DFT results

formula & space group & functional & enthalpy of formation [eV/atom] \\
\hline
KAgPuS$_{3}$ & Cmcm & r²SCAN+rVV10 & -1.4 \\
C$_{15}$H$_{14}$BrMnN$_{2}$O$_{3}$S & P-1 & r²SCAN+rVV10 & -0.2 \\
CPO$_{2}$NF$_{2}$ & I-4 & r²SCAN+rVV10 & -1.7 \\
Rh6Zn5In & Immm & DFT-r2SCAN & -0.5 \\